Calculated properties

compound	system	method	remark	smallest bond length d(In–O) [Å]	length of the longest indium–oxygen bond [Å]
amorphous InGaZnO4 with a surface OH density of 6.9 nm⁻²	surface In atom (bonded to 4 O; 1.2 Å below the adsorbate-free surface's top heavy atom) beside the adsorbed product of the step O-H* + O-ZnEt* → (O)2Zn* + C2H6 (earlier: ZnEt2 binds at O-H and loses Et as C2H6), θ = 0.86 nm⁻²	r²SCAN+rVV10	one small patch, and a learned potential made the glass; the surface is metastable, as it has a lower form; the product may have lower forms	2.04	2.20